First-principles data

| Formula | Space group | Theory | Remark | ΔE (vs. Imm2 phase) [meV per atom] |
|---|---|---|---|---|
| Zn2MgO3 | Immm | LDA | doubtful: it includes the strain energy of another functional's geometry | 19.13 |